ωB97X-D3(BJ) predicts that the gas-phase abstraction reaction of H atoms with CoCl<sub>2</sub> to give CoCl and HCl has a transition-state entropy relative to the separated reactants at 298 K and 1 bar for the triplet pathway of -90.3 J/(mol K) and a zero-point component of ΔH‡ for the S = 1 pathway vs. separated reactants of 10.5 kJ mol⁻¹.
ωB97X-D3(BJ) gives the addition channel of the gas-phase MoO<sub>2</sub>I<sub>2</sub> + SiH<sub>4</sub> reaction leading to MoO(SiH<sub>3</sub>)(OH)I<sub>2</sub> a ΔS‡(298 K, 1 bar) relative to separated reactants on the singlet surface of -142.6 J/(mol K) and a ZPE(TS) − ΣZPE(isolated reactants) for the singlet path of 0.5 kJ mol⁻¹.
ωB97X-D3(BJ) gives the gas-phase reaction CH3CH2SH + Si(OCH3)(OSiH3)3 → Si(OH)(OSiH3)3 + CH3CH2SCH3 (second reactant: a molecular model of a methoxy group; surface modeled: silica) a ΔS‡(298 K, 1 bar) relative to separated reactants on the singlet surface of -198.4 J/(mol K) and a ZPE(TS) − ΣZPE(isolated reactants) for the singlet path of -3.2 kJ mol⁻¹.
ωB97X-D3(BJ) gives the gas-phase protolysis Rh(cod)Cp + HI → Rh(cod)I + CpH (cod: 1,5-cyclooctadiene) a ΔS‡(298 K, 1 bar) relative to separated reactants on the singlet surface of -154.0 J/(mol K) and a ZPE(TS) − ΣZPE(isolated reactants) for the singlet path of 0.7 kJ mol⁻¹.
ωB97X-D3(BJ) predicts that the gas-phase oxidative addition MoCp2 + SiH4 → MoH(SiH3)Cp2 (remark: spin-contaminated) has a ΔS‡(298 K, 1 bar) relative to separated reactants on the singlet surface of -141.8 J/(mol K) and a ZPE(TS) − ΣZPE(isolated reactants) for the singlet path of 4.8 kJ mol⁻¹.
ωB97X-D3(BJ) predicts that the gas-phase oxidative addition Ru(tmm)(CO)2 + HI → RuH(tmm)I(CO)2 (tmm: trimethylenemethane) has a ΔS‡(298 K, 1 bar) relative to separated reactants on the singlet surface of -140.1 J/(mol K) and a ZPE(TS) − ΣZPE(isolated reactants) for the singlet path of 2.6 kJ mol⁻¹.
ωB97X-D3(BJ) predicts that the gas-phase protolysis MoOCl4 + CH3CH(CH3)OH → MoO(CH3CH(CH3)O)Cl3 + HCl has a ΔS‡(298 K, 1 bar) relative to separated reactants on the singlet surface of -181.3 J/(mol K) and a ZPE(TS) − ΣZPE(isolated reactants) for the singlet path of -9.0 kJ mol⁻¹.
ωB97X-D3(BJ) predicts that the gas-phase reaction H2O + Si(OCH3)(OSiH3)3 → CH3OH + Si(OH)(OSiH3)3 (second reactant: a molecular model of a methoxy group; surface modeled: silica) has a ΔS‡(298 K, 1 bar) relative to separated reactants on the singlet surface of -197.4 J/(mol K) and a ZPE(TS) − ΣZPE(isolated reactants) for the singlet path of 6.3 kJ mol⁻¹.
ωB97X-D3(BJ) gives the gas-phase ligand exchange MoBr4 + SiH2Cl2 → MoBr3Cl + SiH2BrCl a transition-state entropy relative to the separated reactants at 298 K and 1 bar for the triplet pathway of -167.7 J/(mol K) and a zero-point component of ΔH‡ for the S = 1 pathway vs. separated reactants of 2.9 kJ mol⁻¹.
ωB97X-D3(BJ) gives the gas-phase silylation TiCpCl3 + SiH4 → Ti(SiH3)Cl3 + CpH a ΔS‡(298 K, 1 bar) relative to separated reactants on the singlet surface of -149.3 J/(mol K) and a ZPE(TS) − ΣZPE(isolated reactants) for the singlet path of -2.1 kJ mol⁻¹.
ωB97X-D3(BJ) predicts that the gas-phase reaction Mo(MeCp)(CO)(NO) + Si(OH)(NH2)3 → MoH(OSi(NH2)3)(MeCp)(CO)(NO) (second reactant: a molecular model of a silanol on nitride; surface modeled: silicon nitride) has a ΔS‡(298 K, 1 bar) relative to separated reactants on the singlet surface of -193.9 J/(mol K) and a ZPE(TS) − ΣZPE(isolated reactants) for the singlet path of -8.5 kJ mol⁻¹.
ωB97X-D3(BJ) predicts that the gas-phase oxidative addition Ru(chd)(CO)2 + H2O → RuH(chd)(OH)(CO)2 (chd: 1,3-cyclohexadiene) has a ΔS‡(298 K, 1 bar) relative to separated reactants on the singlet surface of -151.6 J/(mol K) and a ZPE(TS) − ΣZPE(isolated reactants) for the singlet path of -2.7 kJ mol⁻¹.
ωB97X-D3(BJ) predicts that the gas-phase reaction Al(CH3CH(CH3)O)(CH3)2 + cyclo[CH2SiH2CH2SiH2] → Al(CH2SiH2CH2SiH2CH3)(CH3CH(CH3)O)(CH3) (second reactant: a molecular model of a carbosilane ring of two Si; surface modeled: a low-k organosilicate) (remark: another of the model's groups binds in the highest saddle, which may lie too low) has a ΔS‡(298 K, 1 bar) relative to separated reactants on the singlet surface of -213.4 J/(mol K) and a ZPE(TS) − ΣZPE(isolated reactants) for the singlet path of 8.1 kJ mol⁻¹.
ωB97X-D3(BJ) predicts that BCl<sub>3</sub> + Al(CH<sub>3</sub>)<sub>3</sub> → BCl<sub>2</sub>CH<sub>3</sub> + Al(CH<sub>3</sub>)<sub>2</sub>Cl (gas-phase ligand exchange) has a ΔS‡(298 K, 1 bar) relative to separated reactants on the singlet surface of -171.8 J/(mol K) and a ZPE(TS) − ΣZPE(isolated reactants) for the singlet path of 5.7 kJ mol⁻¹.
ωB97X-D3(BJ) gives the gas-phase ligand-transfer reaction between MoO<sub>2</sub>Cl<sub>2</sub> and SiH<sub>3</sub>N(CH<sub>3</sub>)<sub>2</sub> that yields MoO<sub>2</sub>(N(CH<sub>3</sub>)<sub>2</sub>)Cl and SiH<sub>3</sub>Cl a ΔS‡(298 K, 1 bar) relative to separated reactants on the singlet surface of -199.5 J/(mol K) and a ZPE(TS) − ΣZPE(isolated reactants) for the singlet path of 6.8 kJ mol⁻¹.
ωB97X-D3(BJ) predicts that the gas-phase reaction Ru(tmm)(CO)2 + C6H5OH → RuH(OC6H5)(tmm)(CO)2 (second reactant: a molecular model of a phenolic hydroxyl; surface modeled: an oxidised carbon mask, or a resist; tmm: trimethylenemethane) has a ΔS‡(298 K, 1 bar) relative to separated reactants on the singlet surface of -175.2 J/(mol K) and a ZPE(TS) − ΣZPE(isolated reactants) for the singlet path of -10.4 kJ mol⁻¹.
ωB97X-D3(BJ) gives the gas-phase reaction Ru(chd)(CO)2 + Si(OH)(CH3)(OSiH3)2 → RuH(OSi(CH3)(OSiH3)2)(chd)(CO)2 (second reactant: a molecular model of a silanol beside a methyl; surface modeled: a low-k organosilicate; chd: 1,3-cyclohexadiene) a ΔS‡(298 K, 1 bar) relative to separated reactants on the singlet surface of -220.5 J/(mol K) and a ZPE(TS) − ΣZPE(isolated reactants) for the singlet path of -5.7 kJ mol⁻¹.
ωB97X-D3(BJ) gives SiF<sub>4</sub> + Zn(C<sub>2</sub>H<sub>5</sub>)<sub>2</sub> → SiF<sub>3</sub>CH<sub>2</sub>CH<sub>3</sub> + Zn(C<sub>2</sub>H<sub>5</sub>)F (gas-phase ligand exchange) a ΔS‡(298 K, 1 bar) relative to separated reactants on the singlet surface of -169.7 J/(mol K) and a ZPE(TS) − ΣZPE(isolated reactants) for the singlet path of 3.1 kJ mol⁻¹.
ωB97X-D3(BJ) predicts that the gas-phase oxidative addition Pt(CH3)2(cod) + SiH4 → PtH(SiH3)(CH3)2(cod) (cod: 1,5-cyclooctadiene) has a ΔS‡(298 K, 1 bar) relative to separated reactants on the singlet surface of -160.3 J/(mol K) and a ZPE(TS) − ΣZPE(isolated reactants) for the singlet path of 10.2 kJ mol⁻¹.
ωB97X-D3(BJ) gives the protonolysis reaction Ga(CH<sub>3</sub>)<sub>3</sub>(g) + H<sub>2</sub>O<sub>2</sub>(g) → Ga(CH<sub>3</sub>)<sub>2</sub>(OOH)(g) + CH<sub>4</sub>(g) a ΔS‡(298 K, 1 bar) relative to separated reactants on the singlet surface of -157.2 J/(mol K) and a ZPE(TS) − ΣZPE(isolated reactants) for the singlet path of -3.3 kJ mol⁻¹.
ωB97X-D3(BJ) predicts that the gas-phase reaction HfCpCl3 + cyclo[CH2SiH2CH2SiH2] → Hf(CH2SiH2CH2SiH2(cyclo[CHCHCHCHCH]))Cl3 (second reactant: a molecular model of a carbosilane ring of two Si; surface modeled: a low-k organosilicate) (remark: another of the model's groups binds in the highest saddle, which may lie too low) has a ΔS‡(298 K, 1 bar) relative to separated reactants on the singlet surface of -199.7 J/(mol K) and a ZPE(TS) − ΣZPE(isolated reactants) for the singlet path of 3.3 kJ mol⁻¹.
ωB97X-D3(BJ) gives the gas-phase oxidative addition MoCp2 + H2O → MoHCp2(OH) a ΔS‡(298 K, 1 bar) relative to separated reactants on the singlet surface of -169.0 J/(mol K) and a ZPE(TS) − ΣZPE(isolated reactants) for the singlet path of 3.9 kJ mol⁻¹.
ωB97X-D3(BJ) gives the gas-phase abstraction reaction of H atoms with SiBr<sub>4</sub> to give SiBr<sub>3</sub> and HBr a Δ‡S at 298 K and 1 bar (doublet PES, referenced to separated reactants) of -75.2 J/(mol K) and a ZPE(TS) − ΣZPE(isolated reactants) for the doublet path of 2.8 kJ mol⁻¹.
ωB97X-D3(BJ) predicts that the protonolysis reaction WOCl<sub>4</sub>(g) + CH<sub>3</sub>OH(g) → WO(CH<sub>3</sub>O)Cl<sub>3</sub>(g) + HCl(g) has a ΔS‡(298 K, 1 bar) relative to separated reactants on the singlet surface of -161.2 J/(mol K) and a ZPE(TS) − ΣZPE(isolated reactants) for the singlet path of -8.1 kJ mol⁻¹.